First-principles data

We ran HSE06 with spin–orbit coupling on the B-on-Si defect in atomic layer 3 (site 2, next to 4 Si atoms) of the Si/amorphous Ti0.50Si0.50 junction, sample 10 and found that its segregation energy from the bulk is -0.596 eV and its shift of the electron barrier is 0.691 eV.
We ran PET-MAD (a learned potential) on a Σ27(115) rhodium grain boundary with phosphorus occupying interstice 1 and found that its segregation energy per defect is -1.86 eV, its boundary energy is -0.33 J/m² and its excess volume is 0.692 Å.
When the Σ7(123) grain boundary of Mo with one C atom added in cavity no. 1 is calculated with LDA (SIESTA, on a learned potential's structure, single-ζ), the specific resistance is 0.79 fΩ m².
When a Σ3(112) grain boundary in Ir is calculated with r2SCAN, the boundary energy is 0.944 J/m², the excess volume is 0.235 Å and the specific resistance is 0.5594 fΩ m².
When Be hopping along Si⁰-Si³⁺-O at a Si(111)/SiO2 interface, model E (entry 1: Si-Si 2.33 Å, Si-O-Si 114°) at -1.5% strain is calculated with PET-MAD (a learned potential), the formation energy relative to the atom in crystalline Si is -0.383 eV and the migration barrier is 1.43 eV.
When a Σ27(115) iridium grain boundary with boron segregated to interstitial position 1, sulfur to the spacious substitutional position and silicon to the tight one is calculated with r2SCAN, the segregation energy per defect is -1.67 eV, the boundary energy is -0.419 J/m², the excess volume is 1.24 Å and the specific resistance is 1.009 fΩ m².
We ran r2SCAN (VASP, relaxed) on S for Si in the film (site 3, with 6 Ti and 1 Si as neighbours) at a contact of amorphous Ti0.50Si0.50 on Si, wide sample 8 and found that its segregation energy from the bulk is -3.39 eV, its shift of the electron barrier is -0.00357 eV and its volume added by the dopant is -0.180 Å³.
We ran r2SCAN (CP2K, relaxed, arrangements: 3, force limit: 0.03) on Si hopping along Si⁴⁺-O-Si⁴⁺ in amorphous SiO2 with an oxygen vacancy (across 27: Si-O-Si 132°) at -5.0% strain and found that its formation energy relative to the atom in crystalline Si is 2.68 eV and its energy change in the hop is -0.370 eV.
We ran a tunnelling model on r2SCAN (VASP, relaxed, spin orbit: False) on the antimony dopant replacing germanium at site 3 of atomic plane 4 (coordinated by 3 Ge and 1 Si) at the interface between Si0.5Ge0.5 and amorphous Ti0.50(Si,Ge)0.50, sample 3 and found that its log10 of the contact resistivity in Ω cm² is -9.47.
We ran kinetic Monte Carlo on r2SCAN (our DFT code) on oxygen on Co(0001), after 30 L of O2 at 400 K and found that its oxygen coverage is 0.34 ML.
When Sb substituting for Si in atomic layer 2 of the interface between amorphous Ti0.50Si0.50 and Si (site 4, coordinated by 1 Ti and 4 Si, sample 15) is calculated with a tunnelling model on HSE06 with spin–orbit coupling, the log10 of the contact resistivity in Ω cm² is -9.16.
We ran kinetic Monte Carlo on PET-MAD (a learned potential) on oxygen on the (0001) face of titanium after a 10-langmuir dose of O2 at 450 K and found that its oxygen coverage is 0.66 ML.